Calculated properties

LAK on r2SCAN geometries run on amorphous InGaZnO4 of low density (4.75 g/cm³), O atom (bonded to 1 In, 1 Ga and 2 Zn at 1.91 to 2.17 Å), defect-free, quenched sample 4 (remark: such values missed their lab check; a learned potential made the glass) finished: ¹⁷O quadrupole coupling constant (C_Q) = 3.18 MHz